First-principles data

| Crystal | Case | Method | Remark | Result |
|---|---|---|---|---|
| HF-induced Ge–O bond rupture in the germanium model cluster GeH(GeH<sub>3</sub>)<sub>2</sub>–OH in aqueous media | 3 added explicit waters, c(etchant) = 1 mol/L, direct no-adduct path instead of the lowest path located | LC-ωPBE-D3(BJ)/SMD//B3LYP-D4 | this method missed its lab check | Gibbs energy barrier at 25 °C (largest rise from the reactants or any minimum reached first) 66.3 kJ/mol |
| the aqueous cleavage of the Si-N bond of SiF-NH at a corner of the cage Si4(NH)6, whose other corners bear H (a cluster model of silicon nitride) by acid hydrolysis with H3O⁺ | 3 further explicit waters, etchant at 1 mol/L, associative path | ωB97M-V/SMD//B3LYP-D4 | this method missed its lab check; ωB97M-V's Si-N barriers are far below those from measured etch rates | Gibbs energy barrier at 25 °C (largest rise from the reactants or any minimum reached first) 13.0 kJ/mol; log10 of the Eyring rate per bond in s⁻¹ (25 °C, 1 mol/L of etchant) 10.5 |
| the aqueous oxidation of the Si-Si bond of Si(SiH3)2(OH)-SiH3 (a cluster model of silicon) by H2O2 with H3O⁺ | 3 further explicit waters, etchant at 1 mol/L, its parts already together, one-step oxidation | LC-ωPBE-D3(BJ)/SMD//B3LYP-D4 | this method missed its lab check | Gibbs energy barrier at 25 °C (largest rise from the reactants or any minimum reached first) 139.5 kJ/mol; log10 of the Eyring rate per bond in s⁻¹ (25 °C, 1 mol/L of preassociated etchant) -11.6 |
| wet-etch step in which aqueous HF<sub>2</sub>⁻ breaks the Ge-O bond of the GeO<sub>2</sub> cluster model Ge(OH)<sub>2</sub>F-OGe(OH)<sub>3</sub> | 3 additional explicit water molecules, 1 M etchant, associative mechanism | LC-ωPBE-D3(BJ)/SMD//B3LYP-D4 | this method missed its lab check | Gibbs energy barrier at 25 °C (largest rise from the reactants or any minimum reached first) 36.0 kJ/mol; log10 of the Eyring rate per bond in s⁻¹ (25 °C, 1 mol/L of etchant) 6.5 |
| the aqueous cleavage of the Si-O bond of Si(CH2Cl)(OH)2-OSiH3 (a cluster model of a low-k film or a silane's monolayer) by HF with H3O⁺ | 3 further explicit waters, etchant at 1 mol/L, its parts already together, an alternative to the lowest path found, associative path | LC-ωPBE-D3(BJ)/SMD//B3LYP-D4 | this method missed its lab check; the vibrations don't confirm a saddle | Gibbs energy barrier at 25 °C (largest rise from the reactants or any minimum reached first) 74.2 kJ/mol |
| the aqueous cleavage of the Hf-O bond of Hf(OH)3-OZr(OH)3 (a cluster model of doped or mixed HfO2) by H2O2 (keeping its O-O bond) | 3 further explicit waters, etchant at 1 mol/L, an alternative to the lowest path found, a path on which the metal first binds the new group | ωB97M-V/SMD//B3LYP-D4 | this method missed its lab check; the metal has fewer neighbors than in many solids, so may react far more easily than its film; the metal may hold too few waters; ωB97M-V's barriers on metals are below measured ones; forms with a further bridge, which can be much lower, were left out | Gibbs energy barrier at 25 °C (largest rise from the reactants or any minimum reached first) 73.9 kJ/mol |
| reaction of Si(OSiH<sub>3</sub>)<sub>3</sub>–OH (model compound for SiO<sub>2</sub>) with HF and the H<sub>3</sub>O⁺ ion that cleaves the Si–O linkage in water | 3 additional explicit water molecules, 1 M preassociated etchant, associative pathway | LC-ωPBE-D3(BJ)/SMD//B3LYP-D4 | this method missed its lab check | Gibbs energy barrier at 25 °C (largest rise from the reactants or any minimum reached first) 77.4 kJ/mol; log10 of the Eyring rate per bond in s⁻¹ (25 °C, 1 mol/L of preassociated etchant) -0.8 |
| aqueous oxidation of the Si-Si bond of SiH-Si at a corner of a ten-atom cage cut from silicon and capped with H, as on a (111) face (a cluster model of silicon) by H2O2 | oxidation in a single elementary step, 1 molar etchant, 3 more waters included explicitly | PBE0-D3(BJ)/SMD//B3LYP-D4 | this method missed its lab check | Gibbs energy barrier at 25 °C (largest rise from the reactants or any minimum reached first) 118.7 kJ/mol; log10 of the Eyring rate per bond in s⁻¹ (25 °C, 1 mol/L of etchant) -8.0 |
| the aqueous cleavage of the Si-Si bond of Si(SiH3)(CH3)(OH)-SiH3 (a cluster model of silicon with carbon) by HF | 3 further explicit waters, etchant at 1 mol/L, associative path | ωB97M-V/SMD//B3LYP-D4 | this method missed its lab check | Gibbs energy barrier at 25 °C (largest rise from the reactants or any minimum reached first) 83.5 kJ/mol; log10 of the Eyring rate per bond in s⁻¹ (25 °C, 1 mol/L of etchant) -1.8; log10 of the second-order Eyring rate constant per bond in L mol⁻¹ s⁻¹ (25 °C, dilute limit) -1.8 |
| Si-H cleavage by OH⁻(aq) in SiHF<sub>2</sub>-H | 3 additional explicit water molecules, 1 M etchant, associative mechanism | r²SCAN-D4/SMD//B3LYP-D4 | this method missed its lab check; another path, with a much lower barrier, may be taken instead | Gibbs energy barrier at 25 °C (largest rise from the reactants or any minimum reached first) 63.2 kJ/mol; log10 of the Eyring rate per bond in s⁻¹ (25 °C, 1 mol/L of etchant) 1.7 |
| the aqueous cleavage of the Ga-O bond of Ga(OH)2(H2O)-OSn(OH)3 (a cluster model of an oxide of In, Ga, Zn or Sn, such as IGZO or ITO) by H3PO4 | 3 further explicit waters, etchant at 1 mol/L, a path on which the metal first binds the new group | ωB97M-V/C-PCM//B3LYP-D4 | this method missed its lab check; rough, as its top isn't a saddle; the metal has fewer neighbors than in many solids, so may react far more easily than its film; the metal may hold too few waters; ωB97M-V's barriers on metals are below measured ones; forms with a further bridge, which can be much lower, were left out | Gibbs energy barrier at 25 °C (largest rise from the reactants or any minimum reached first) 30.9 kJ/mol; log10 of the Eyring rate per bond in s⁻¹ (25 °C, 1 mol/L of etchant) 7.4 |
| aqueous oxidation of the Si-H bond of SiH-H on an edge of a ten-atom cage cut from silicon and capped with H, as on a (100) face (a cluster model of silicon) by H2O2 | with 3 extra explicit solvent waters and 1 molar etchant, an alternative (concerted oxidation) to the lowest-lying pathway found | r²SCAN-D4/SMD//B3LYP-D4 | this method missed its lab check | Gibbs energy barrier at 25 °C (largest rise from the reactants or any minimum reached first) 96.5 kJ/mol |